{"formula": "Ga₂AlN₃", "sg": "Cmc2₁", "xc": "hybrid DFT (HSE06)", "V/N [A^3/atom]": 11.0}
{"formula": "Th₂PbC", "sg": "P6₃/mmc", "case": "spin-orbit: if heavy", "xc": "the bands' velocities (r2SCAN, with PBEsol's spin-orbit correction)", "Drude plasma frequency from r2SCAN, SOC-corrected where applicable [eV]": 3.65}
{"formula": "Nd₇Pt₃", "sg": "P6₃mc", "xc": "r2SCAN, with independent particles", "optical constant k of the film at 365 nm": 2.00, "Re(ñ) of the film at 365 nm": 2.03}
{"formula": "rhombohedral sodium azide", "xc": "r2SCANh", "remark": "without LO-TO splitting", "highest optical phonon frequency at Γ [cm^-1]": 2223}
{"formula": "TaMn₃Ni₁₂", "sg": "P4/mmm", "xc": "DFT (r2SCAN)", "ρ [g/cc]": 9.55, "energy above the convex hull of competing phases [meV/atom]": 8, "cohesive energy Ec [eV atom⁻¹]": 4.82, "D(EF) [per eV per atom]": 0.55}
{"formula": "Ca₃ZnO", "sg": "Pm-3m", "xc": "DFT (r2SCAN)", "formation energy from the elements [eV atom⁻¹]": -1.33}
{"formula": "Pd₂AgAl", "sg": "P4/mmm", "xc": "DFT (r2SCAN)", "intrinsic resistivity at 300 K [μΩ-cm]": 4.7}
{"formula": "LaIrPdGe2", "sg": "P4/nmm", "xc": "anisotropic Eliashberg theory in r2SCAN", "anisotropic Eliashberg Tc (r2SCAN) [K]": 2.7}